Simulation summary

| Formula | Case | Functional | Remark | Relative energy of the parent bulk polymorph, referenced to bulk monoclinic P21/c [meV per cation] |
|---|---|---|---|---|
| a free-standing (001) film of 3 cation layers cut from polar orthorhombic (Pca21) HfO2 | polar axis c, bare | HSE06 on r2SCAN+rVV10 geometries | not checked against measurements | 72.4 |